crystal & system & method & remark & result \\
\hline
Si(111), with one H on each top Si atom, then modified (added HF: 3.5 per nm²) & recoil ejection of SiH2F from the surface, kick along the outward normal to the group SiH2F as a whole, which has 1 Si-Si bond to the surface and whose Si lies 0.64 Å below the highest atom, 1.15 nm² cell at 0 K & r²SCAN+rVV10 on r²SCAN geometries & the same calculation in r2SCAN missed its lab check on differences between elements' cohesive energies & frozen-geometry removal energy E_rem of neutral SiH2F 3.15 eV \\
amorphous HfO2 slab, bare before 7.5 HCl per nm² were added & recoil ejection of H2O from the surface, H2O kicked as a whole along the outward surface normal, no covalent bonds to the surface, O 0.14 Å below the highest atom, 1.19 nm² cell, 0 K & HSE06 on r²SCAN geometries & not checked against measurements; a learned potential made the glass & frozen-geometry removal energy E_rem of neutral H2O 0.62 eV \\